Calculations on a neutral uranium-on-tungsten antisite defect in U2W (No. 139) (periodic cell with 27 atoms) with GGA-PBEsol yield a density of states within about 0.4 eV of the Fermi level of 2.091 states/eV per atom.

Calculations on Au3In4Bi3 (No. 156) with GGA-PBEsol yield a volume of 26 Å³/atom.

Calculations on the (110) surface of Ca2V2O7 (No. 12) (16.7 Å thick) with GGA-PBEsol yield an ionization energy of 6.8 eV.

With HSE06+D3(BJ), we obtain for the neutral antimony self-interstitial in InSbCl6 (No. 149) (periodic cell with 24 atoms) (remark: doubtful: a missing or small moment may come from starting with too little spin, or none) a calculated widest gap near the Fermi level of 1.795 eV, a calculated gap between filled and empty levels of 0.000 eV, a net spin moment of the cell of 0.000 μB and a largest spin moment on one atom of 0.000 μB.